Within r2SCAN meta-GGA, an O vacancy with added 2 H near the interface of SiO2 on the polar faces of Al0.25Ga0.75N (1.0 Å into the amorphous SiO2 from interface 1, the metal face, (0001), of Al0.25Ga0.75N against SiO2) (remark: one site in one model; the same calculation in HSE06 missed its lab check) is found to have a transition level above valence band of Al0.25Ga0.75N (+2/0) of 1.46 eV. Within r2SCAN meta-GGA, an N vacancy with added H near the interface of Si3N4 on the polar faces of Al0.25Ga0.75N (1.4 Å into the amorphous Si3N4 from interface 2, the N face, (000-1), of Al0.25Ga0.75N against Si3N4) (remark: one site in one model; the passivant doesn't stay bonded at the defect; its depth differs with its charge; the same calculation in HSE06 missed its lab check) is found to have a transition level above valence band of Al0.25Ga0.75N (+2/0) of 2.24 eV.